Computed values

r2SCAN gives an interstitial Pt atom (Pt_i) in IrO2 [P4_2/mnm] a Bader charge of Pt of 0.69 e, a magnetic moment of Pt of 0 μB, a relaxation volume of 13.1 Å³, a shortest Pt-O distance of 1.95 Å and a shortest Pt-Ir distance of 2.45 Å.